{"formula": "α-cristobalite SiO2(101) with 4.9 single silanols per nm²", "case": "etch step (*O)Si(OH)3 + H3PO4(g) → *OH + Si(OH)3(OPO(OH)2)(g) (H3PO4 breaking the last Si-O back bond; once the site has reacted with 2 H2O), 1.63 nm² cell", "xc": "r²SCAN+rVV10", "remark": "the saddle covers only part of the step", "zero-point correction to the activation barrier (from the adsorbed state) [eV]": -0.02, "zero-point correction to the transition-state energy (relative to the separated reactants) [eV]": 0.05}
{"formula": "clean Ge(111)-2x2, adatom model", "case": "reaction AsH2C(CH3)3(g) → AsHC(CH3)3* + H* (dissociative adsorption; AsHC(CH3)3 goes to the Ge rest atom and H to the Ge adatom) at an adatom and the nearest rest atom (bare Ge and bare Ge), 1.66 nm² slab cell", "xc": "r²SCAN+rVV10", "zero-point correction to the activation barrier (from the adsorbed state) [eV]": -0.09, "zero-point correction to the transition-state energy (relative to the separated reactants) [eV]": -0.07, "zero-point correction to the adsorption energy before reaction [eV]": 0.02, "zero-point correction to the reaction energy (from the separated reactants to the product) [eV]": -0.01}